Simulation summary

Calculations on Na2CoSi4O10 (P-1) with r2SCAN+U yield a ΔE_f of -2.74 eV/atom.
Calculations on LaY2Se3 (Immm) with r2SCAN+rVV10 (remark: metallic, and in good metals electrons carry most of the heat) yield a Pugh's ductility index (B/G) of 2.33, a longitudinal elastic wave velocity (v_l) of 4.63 km s⁻¹, a transverse acoustic velocity of 2.42 km s⁻¹, a mean sound speed of 2.70 km s⁻¹, a characteristic Debye temperature Θ of 275 K and a minimum phonon thermal conductivity of 0.61 W m⁻¹ K⁻¹.
With r2SCAN+U, we obtain for Rb2PuSi3O9 (P6_3/m) an energy separation between the spin-up and spin-down valence band maxima of 0.91 eV and an onset of opposite-spin states above the bottom of the conduction band of 0.98 eV.
With r2SCAN+U, we obtain for MnNbVO6 (Pca2_1) a magnetic moment of 0.56 μB per atom.
Calculations on Li2SrUTe4 (P2/m) with r2SCAN+rVV10 yield a m_h* along b of 0.77 m_0, an effective hole mass 4° away from the [10−1] direction of 4.3 m_0 and an effective hole mass 7° away from the [101] direction of 12 m_0.
Calculations on YSbTe (Pnma) with r2SCAN+rVV10 yield a stiffness coefficient c11 of 112 GPa, a stiffness coefficient c12 of 51.1 GPa, a stiffness coefficient c13 of 38.1 GPa, a stiffness coefficient c22 of 113 GPa, a stiffness coefficient c23 of 36.8 GPa and a stiffness coefficient c33 of 108 GPa.
Calculations on LiHgInF6 (P4_2nm) with DFT (r2SCAN) yield a ⟨V_Bader⟩(Li) of 3.2 Å3, a ⟨V_Bader⟩(Hg) of 18.1 Å3, a ⟨V_Bader⟩(In) of 11.3 Å3 and a ⟨V_Bader⟩(F) of 15.1 Å3.
With r2SCAN+rVV10 shifted to the HSE06 gap, we obtain for Ag3NbTe2Se2 (Cmm2) a calculated absorption edge offset above E_g of 0.55 eV, a direct absorption onset at α = 10 μm⁻¹ of 2.54 eV, a direct contribution to the absorption coefficient at 589 nm of 0.00 per μm and an ideal solar conversion efficiency of a 0.5 micron thick PV cell without phonon-assisted absorption of 12.5 %.